DFT results

Ni at the Σ13 (510)[001] symmetric tilt grain boundary in fcc Cu, substituting on the most compressed Cu site, one solute atom per 0.98 nm² by r²SCAN (remark: this method missed its lab check) → solute segregation energy, referenced to a substitutional site in bulk Cu (negative values favour segregation) 0.04 eV